First-principles data

crystal & system & functional & remark & σ_peak (O K-edge absorption, 1st of 2 peaks) [Mb] & oxygen K-edge photoabsorption cross section at peak 2 of 2 [Mb] \\
\hline
amorphous InGaZnO4 (cooled at 270 K/ps) & O atom (neighbours Zn at 1.91 Å (which has 4 O), Zn at 1.95 Å (3 O), Zn at 2.05 Å (4 O), In at 2.23 Å (5 O); 2.68 Å from the defect) at an O vacancy (charge 0; the missing O was bonded to 2 In, 1 Ga and 1 Zn; nearest metals Ga at 1.6 Å, In at 1.9 Å, Zn at 2.0 Å, In at 2.3 Å and In at 3.6 Å), 1 eV broadening, energy scale calibrated to ZnO's measured peak & r2SCAN with half a core hole & not checked against measurements; a learned potential made the glass & 1.36 & 0.46 \\